DFT results

compound	case	method	remark	E_ads before reaction (negative = bound) [eV]	reaction energy referenced to the separated reactants [eV]
(2×1)-reconstructed Si(100) carrying one H on every dimer atom	etch step (*Ge)(*Si)(*SiH)SiH + H2O2(g) → (*Ge)(*SiH)SiH(OH) + *Si(OH) (H2O2 breaking the Si-Si back bond; Ge in place of one of the site's Si neighbours), surface unit cell of 1.18 nm²	RPBE//r2SCAN+rVV10	not checked against measurements	0.15	-3.19